DFT results

CCH2CH2CH(O)CHC adsorbed on Ru(0001) / rev-vdW-DF2 / q$_{ads}$ (Bader): -1.39 e / adsorption-induced work function change at a coverage of one adsorbate per 1.02 nm²: -0.87 eV / highest harmonic vibrational frequency of the adsorbate: 3030 cm-1
CHC adsorbed on the Rh(111) surface precovered with 7.9 × 10^14 O atoms/cm², in-plane cell area 1.01 nm² / rev-vdW-DF2 (remark: the layer rearranges into a higher form than its reference, and a lower one may exist; the search may have missed a lower arrangement of the layer) / q$_{ads}$ (Bader): -0.35 e / work function change upon adsorption, ΔΦ: -0.35 eV / highest harmonic vibrational frequency of the adsorbate: 3150 cm-1
CH$_{2}$CH(C)O* on Mo(111) / rev-vdW-DF2 / q$_{ads}$ (Bader): -2.03 e / adsorption-induced work function change at a coverage of one adsorbate per 1.2 nm²: -0.19 eV / highest harmonic vibrational frequency of the adsorbate: 2871 cm-1
Mo(NMe2)4 adsorbed on amorphous SiO2 with 2.1 OSiMe3 and 2.1 OH per nm², molecular adsorption, coverage 0.69 nm⁻² / r2SCAN+rVV10 (remark: one small patch, and a learned potential made the glass; the surface is metastable, as it has a lower form) / adsorbate net charge from Bader analysis: 0.02 e / vacuum level shift ΔE$_{vac}$ due to adsorption: 0.03 eV